Computed values

DFT (PBEsol) run on K3TaNb2O9 [Cm], ε_biax = +1% in the (100) plane finished: m_e* = 0.60 m_0
r2SCAN+D3(BJ) run on CdZn5STe5 [P3m1] finished: m_e* = 0.17 m_0